Calculated properties

Mg3Rh2Ir in Cmmm | OFR2 (remark: doubtful: it includes the strain energy of another functional's geometry) | formation enthalpy: -0.35 eV per atom
HfTaSi2C4 in P3m1 | MACE-MPA-0 (machine-learned potential) | formation enthalpy: -0.08 eV per atom
TaNbW8Mo2 in Cm | HSE06 | formation enthalpy: -0.07 eV per atom
MgZnSn2P3Sb in P1 | BEEF-vdW | formation enthalpy: -0.20 eV per atom